Q: What does PBEsol give for AuAg (Pmmn)?
A: The density of states within about 0.2 eV of the Fermi level is 0.288 states/eV per atom and the mean Fermi velocity is 11.24 10⁵ m/s.

Task: estimate the PBEsol result for Al4TeSeS2 (Fmm2).
Answer: density of states within about 0.2 eV of the Fermi level 0.101 states/eV per atom

Q: What does r2SCAN give for AlZn2V (P4/mmm, No. 123) (-3% biaxial strain in the (100) plane)?
A: The density of states within about 0.2 eV of the Fermi level is 0.298 states/eV per atom and the mean Fermi velocity is 4.934 10⁵ m/s.

Task: estimate the PBEsol result for PtNi2Fe (Pmmm, No. 47).
Answer: density of states within about 0.2 eV of the Fermi level 1.078 states/eV per atom, mean Fermi velocity 2.657 10⁵ m/s, spin polarisation near the Fermi level -55.10 % and largest spin moment on one atom 2.822 μB